First-principles data

RPBE ΔSCF on r2SCAN+rVV10 geometries run on Ir(111) slab with a p(2×2) array of O adatoms in threefold fcc positions (¼ monolayer), Cl atom (bonded to In, and to Ir of the surface; one of 2 alike) of intact adsorbed InCl3, coverage 0.98 per nm² (remark: its lab check passed, but had no case like this; partly dissociated, with a bond stretched by over 18%) finished: Cl 2p3/2 core-level binding energy (CLBE, Fermi-level reference, aligned to one measured peak) = 197.55 eV
r2SCAN ΔSCF on r2SCAN+rVV10 geometries run on hydroxylated monoclinic ZrO2(-111), with 4.5 bridging OH per nm², Cl atom (bonded to Si, and to Zr of the surface; one of 2 alike) of intact adsorbed SiCl4, coverage 0.75 per nm² (remark: its lab check passed, but had no case like this; partly dissociated, with a bond stretched by over 18%; a bond of the surface opens) finished: Cl 2p3/2 binding energy (referenced to the vacuum level of the adsorbate-free surface, calibrated to one measured line) = 203.27 eV
r2SCAN ΔSCF on r2SCAN+rVV10 geometries run on bare (110) face of GaAs, Cl atom (in Cl5Si2; bonded to Si; one of 5 alike) of reacted Si2Cl6 (split into Cl5Si2 (on As) and Cl (on Ga)), coverage 0.74 per nm² (remark: its lab check passed, but had no case like this; other products may be lower) finished: Cl 2p3/2 binding energy (referenced to the vacuum level of the adsorbate-free surface, calibrated to one measured line) = 205.19 eV
RPBE ΔSCF on r2SCAN+rVV10 geometries run on bare (111)-oriented platinum surface, Cl atom (bonded to Hf, and to Pt of the surface; one of 3 alike) of intact adsorbed HfCl4, coverage 0.94 per nm² (remark: its lab check passed, but had no case like this) finished: Cl 2p3/2 core-level binding energy (CLBE, Fermi-level reference, aligned to one measured peak) = 198.08 eV
r2SCAN ΔSCF on r2SCAN+rVV10 geometries run on bare Al(111), Cl atom (bonded to Mo) of intact adsorbed MoCl5, coverage 0.91 per nm² (remark: its lab check passed, but had no case like this; may be in another magnetic state; a charge-transfer final state, so the main line may lie higher) finished: Cl 2p3/2 core-level binding energy (CLBE, Fermi-level reference, aligned to one measured peak) = 196.07 eV
HSE06 ΔSCF on r2SCAN+rVV10 geometries run on amorphous HfO2 with 6.7 OH per nm², Cl atom (bonded to Sn; accepting an H bond from O; one of 3 alike) of intact adsorbed SnCl4, coverage 0.84 per nm² (remark: its lab check passed, but had no case like this; one small patch, and a learned potential made the glass) finished: Cl 2p3/2 binding energy (referenced to the vacuum level of the adsorbate-free surface, calibrated to one measured line) = 203.18 eV
r2SCAN ΔSCF on r2SCAN+rVV10 geometries run on clean β-Si3N4(0001) slab, Cl atom (bonded to Si of the surface) of the adsorbed product of the step SiCl3* → SiCl2* + Cl* (earlier: Si2Cl6 dissociates at its bond to SiCl3; SiCl3 = trichlorosilyl), coverage 0.67 per nm² (remark: its lab check passed, but had no case like this; the surface is metastable, as it has a lower form; the product may have lower forms) finished: Cl 2p3/2 binding energy (referenced to the vacuum level of the adsorbate-free surface, calibrated to one measured line) = 204.36 eV
RPBE ΔSCF on r2SCAN+rVV10 geometries run on bare CoSi2(111), ending in a Si-Co-Si trilayer, Cl atom (bonded to Si of the surface) of reacted MoOCl4 (split into Cl2MoO (on Co and Si), Cl (on Si) and Cl (on Co and Si)), coverage 0.91 per nm² (remark: its lab check passed, but had no case like this; other products may be lower) finished: Cl 2p3/2 core-level binding energy (CLBE, Fermi-level reference, aligned to one measured peak) = 198.38 eV
RPBE ΔSCF on r2SCAN+rVV10 geometries run on bare (0001)-oriented cobalt surface, Cl atom (in Cl3Si; bonded to Si) of the adsorbed product of the step SiCl4 → SiCl3* + Cl*, coverage 1.19 per nm² (remark: its lab check passed, but had no case like this; the product may have lower forms) finished: Cl 2p3/2 core-level binding energy (CLBE, Fermi-level reference, aligned to one measured peak) = 198.91 eV
RPBE ΔSCF on r2SCAN+rVV10 geometries run on bare (111)-oriented copper surface, Cl atom (bonded to C; one of 2 alike) of intact adsorbed CCl4, coverage 1.14 per nm² (remark: its lab check passed, but had no case like this; at best metastable, as a reacted form is lower; a charge-transfer final state, so the main line may lie higher) finished: Cl 2p3/2 core-level binding energy (CLBE, Fermi-level reference, aligned to one measured peak) = 200.00 eV
HSE06 ΔSCF run on Si4O5N2 on Si(001), added Cl atom (bonded to 1 Si at 2.07 Å; 4.3 Å into the amorphous Si4O5N2 from the interface) at a Si dangling bond (backed by two N and one O) with added Cl (charge 0; 4.2 Å into the amorphous Si4O5N2 from the interface) in a stack (remark: atoms' shifts narrowly missed their lab check; one small model of the interface) finished: Si-VBM-referenced Cl 2p3/2 binding energy Eb with single-line calibration to experiment = 198.88 eV
PBEsol ΔSCF on r2SCAN+rVV10 geometries run on bare TiN(100), Cl atom (bonded to Ti of the surface) of reacted PCl3 (split into Cl2P (on Ti) and Cl (on Ti)), coverage 0.86 per nm² (remark: its lab check passed, but had no case like this; other products may be lower) finished: Cl 2p3/2 core-level binding energy (CLBE, Fermi-level reference, aligned to one measured peak) = 198.00 eV
PBEsol ΔSCF on r2SCAN+rVV10 geometries run on bare a-Al2O3 surface, Cl atom (bonded to Al of the surface) of reacted SiH2Cl2 (split into ClH2Si (on O) and Cl (on Al)), coverage 0.90 per nm² (remark: its lab check passed, but had no case like this; one small patch, and a learned potential made the glass; other products may be lower) finished: Cl 2p3/2 binding energy (referenced to the vacuum level of the adsorbate-free surface, calibrated to one measured line) = 204.35 eV
PBEsol ΔSCF on r2SCAN+rVV10 geometries run on bare InP(110), Cl atom (bonded to Mo; Cl-Mo 2.28 Å) of intact adsorbed MoO2Cl2, coverage 0.68 per nm² (remark: its lab check passed, but had no case like this; less sure, as electrons probably drifted into a level that the hole pulls down) finished: Cl 2p3/2 binding energy (referenced to the vacuum level of the adsorbate-free surface, calibrated to one measured line) = 203.60 eV
PBEsol ΔSCF on r2SCAN+rVV10 geometries run on hydroxylated wz-ZnO(0001) (5.6 μ-OH nm⁻²), Cl atom (in AlCl2; bonded to Al, and to Zn of the surface) of reacted AlCl3 (split into AlCl2 (on O and Zn) and Cl (on Zn)), coverage 0.92 per nm² (remark: its lab check passed, but had no case like this; the slab has an unscreened polarization field; the slab's own field lowers the top's lines by roughly 0.2 eV against the substrate's; other products may be lower) finished: Cl 2p3/2 binding energy (referenced to the vacuum level of the adsorbate-free surface, calibrated to one measured line) = 202.78 eV
PBEsol ΔSCF on r2SCAN+rVV10 geometries run on bare TiO2 rutile (110) surface, Cl atom (bonded to Ti of the surface) of reacted SiMe3Cl (split into C3H9Si (on O) and Cl (on Ti)), coverage 0.87 per nm² (remark: its lab check passed, but had no case like this; other products may be lower) finished: Cl 2p3/2 binding energy (referenced to the vacuum level of the adsorbate-free surface, calibrated to one measured line) = 203.90 eV